Computed values

At the rev-vdW-DF2 level, the band of the antisymmetric N-H stretch of hydrogen-bonded NH2 bonded to Si (one mode per cell) at the reacting site after the step N-H* + Si(nPr)(OMe)3 → N-Si(nPr)(OMe)2* + MeOH on β-Si3N4(0001) with 6.0 NH2 and 6.0 NH per nm² (1.5 nm² cell) (remark: such values missed their lab check in r2SCAN+rVV10; the product may have lower forms) shows a harmonic frequency ω of 3478 cm⁻¹.
At the r²SCAN level, one additional S atom incorporated in an amorphous Ta4N5 matrix (in one cell, at the most stable site, with nearby atoms Ta 2.44, Ta 2.51, Ta 2.59, Ta 2.69, N 2.78, Ta 3.07 Å away) (remark: a most stable site has a host atom moved to another place, and a lower one may have been missed; a learned potential made the glass) shows a S net atomic charge (Bader partitioning) of -1.15 e, an estimated partial volume per S atom of 11.1 Å³ and a maximum host-atom displacement (N atom) of 2.77 Å.
According to RPBE, interstitial fluorine at the Σ3 symmetric tilt grain boundary with (112) boundary plane and [1-10] tilt axis in fluorite CoSi2 (1.04 nm² per solute atom) (remark: not checked against measurements) has a segregation energy from its most stable form, which pushes one Co off its site into an interstice, in bulk CoSi2 (negative if bound) (most stable site) of -1.31 eV.
At the r²SCAN+rVV10 level, the reaction Si-H + NH3 → Si-NH2 + H2 of one molecule with one Si-H bond in hydrogenated amorphous silicon, with 10% H (modelled as H12Si108) (at one 1.5 Å bond picked as typical, with the attacked Si bonded to H at 1.50, Si at 2.33, Si at 2.35 and Si at 2.48 Å, and the leaving H to 1 Si) (remark: barely checked against measurements; a learned potential made the glass; other bonds change too; probably about 0.2 eV too low, to judge by coupled cluster on molecules; the highest of 2 saddles; the molecule is no longer intact at the start) shows an E_act with respect to the molecule's most favorable state next to the bond of 0.51 eV.
At the r²SCAN level, an O atom (bonded to 2 In and 2 Zn; 2.47 Å from the defect) at interstitial H (charge -1; as H on metal; nearest metals Zn at 1.6 Å, In at 2.0 Å, In at 2.7 Å, Zn at 2.7 Å and Zn at 2.8 Å) in non-crystalline In-Zn oxide of metal composition In:Zn = 1:1 (remark: not checked against measurements; a learned potential made the glass; usually not the lowest form at this charge; includes a lasting rearrangement of the glass; without the cell's charged background, about 0.2 eV higher per unit of positive charge; with the core hole its sign may differ) shows an O 1s BE shift (initial state only) vs. mean O BE of the defect-free film of 0.07 eV and a defect-induced initial-state shift in the O 1s binding energy of the same atom of -0.13 eV.
According to DD-r²SCAN, the (Vac_Ge–Vac_Ge) defect complex in diamond-cubic Ge (lowest-energy configuration for each charge state) (remark: the spin is unsure) has a relaxation volume at charge -2, Fermi level at the top of the valence band of -28.7 Å³, a relaxation volume for q = -2, E_F at the CBM of -44.1 Å³, a rate of change of the formation energy with equibiaxial tensile strain in (001), charge -2, Fermi level at the top of the valence band of 172 meV/%, a minimum ∂E_form/∂ε over orientations, uniaxial tension along [110] with lateral relaxation, charge state -2, Fermi level at E_v of 62 meV/% and a max. dE_f/dε over orientations (uniaxial stress ∥ [110], tensile ε > 0, q = -2, E_F = E_VBM) of 107 meV/%.
According to r²SCAN, a free-standing 1.11 nm thick (10-11) film of Ti [P63/mmc] (10 atomic layers, both faces Ti-terminated and cut 0.37 Å above the next layer) (remark: magnetic here, unlike the bulk, perhaps spuriously; functionals differ widely on its moments) has an electronic density of states at the Fermi energy, N(E_F) of 0.676 states/(eV atom).
At the r²SCAN level, Rh on Hf's site in HfZrO4 [Pc] (net spin 1 μB at charge -2 and 0 μB at charge -3, in a metastable form at charge -3) shows a generalised configuration coordinate offset ΔQ between the -2 and -3 charge states of 3.90 amu^½ Å and a ΔR_max between charge states -2 and -3 of 0.56 Å.
According to rev-vdW-DF2, BHF on Rh(100) (remark: some starts fell apart, so it may be short-lived) has a minimum bond length from adsorbed-species boron to surface rhodium of 2.16 Å, a B-H bond length of the adsorbed species of 1.23 Å and a B-F bond length of the adsorbed species of 1.35 Å.
According to ωB97X-D3(BJ), the transition state of the gas-phase abstraction Rh(EtCp)(chd) + CH3 → Rh(cyclo[C(CHCH3)CHCHCHCH])(chd) + CH4 (doublet path; chd: 1,3-cyclohexadiene) has a modulus of the imaginary frequency ω‡ of 1623 cm⁻¹, a sum of Hirshfeld charges on the atoms of the first reactant of 0.02 e and a net unpaired spin population on the atoms from the first reactant of 0.46.
According to LAK on r²SCAN geometries, an In atom (bonded to 5 O at 2.00 to 2.39 Å) in amorphous In-Ga-Zn oxide (In:Ga:Zn = 1:4:1) (defect-free, quenched sample 3) (remark: such values missed their lab check, which had only other elements; a learned potential made the glass) has a ¹¹⁵In quadrupole coupling C_Q (eQV_zz/h) of -283 MHz.
At the optB88-vdW//rev-vdW-DF2 level, the reaction Si3H8* → SiH3SiH2* + SiH3* on Co/Si-terminated CoSi(100) precovered with 3.2 Me-amd per nm² (1.56 nm² cell, Me-amd: N,N'-dimethylacetamidinate) (remark: not checked against measurements; it may split as it lands; the layer has a lower arrangement that the search missed) shows a ΔE_r (each adsorbed species calculated separately) of -0.42 eV.
At the r²SCAN ΔSCF on r²SCAN+rVV10 geometries level, a surface Al atom (bonded to 3 O, and to C of the adsorbate; level with the adsorbate-free surface's top heavy atom) beside intact adsorbed InMe3 on bare amorphous Al2O3 (coverage 0.90 per nm²) (remark: its lab check passed, but had no case like this; one small patch, and a learned potential made the glass; partly dissociated, with a bond stretched by over 18%; at best metastable, as a reacted form is lower) shows an Al 2p3/2 BE shift from the substrate signal of -1.23 eV, an initial-state Al 2p3/2 chemical shift referenced to the substrate signal of -1.33 eV and a final-state contribution to the Al 2p3/2 core-level shift relative to the substrate peak of 0.10 eV.
According to HISS, a Si vacancy near the interface of HfO2 on Si(001) (8.5 Å into the Si from interface 2, the lower (001) face of Si against HfO2, at a site bonded to 4 Si, Fermi level at the VBM of Si, against Si) (remark: one site in one model; not checked against measurements) has a formation energy for a defect charge of 0 of 4.57 eV and a formation energy for a defect charge of -1 of 5.52 eV.
According to transition-state theory on r²SCAN+rVV10, one NO molecule in amorphous-phase TiSi2O6 (at one cell's bottleneck, in a ring of 3 Ti, 4 Si and 7 O atoms, centred 1.97 Å from the nearest atom of the undisturbed glass, closest contact N to O 2.40 Å) (remark: not checked against measurements; a learned potential made the glass; the search can miss sites where the gas takes an electron or reacts; may hold only below about 10^5 Pa; uncertain by an order of magnitude or more; a real film may be far more permeable) has a base-10 logarithm of the gas permeability of that cell in mol/(m·s·Pa) at 25 °C in the dilute limit of -25.4.
At the r²SCAN+rVV10 level, the reaction W-O + H2S → W-SH + H-O of one molecule with one W-O bond in amorphous-phase WO3 (one site chosen for a low-lying TS, d(W–O) = 1.94 Å, ∠W–O–W = 105°, 5 O on the attacked W, 2 W on the leaving O) (remark: this method missed its lab check on reaction energies; a learned potential made the glass; other bonds change too; its cells are open ones, with large voids; the search is unsure in glasses with a metal; the attacked bond doesn't fully break; counted from a lower form of the glass) shows a reaction energy relative to the gas-phase molecule and the pristine glass (negative = exothermic) of -0.76 eV.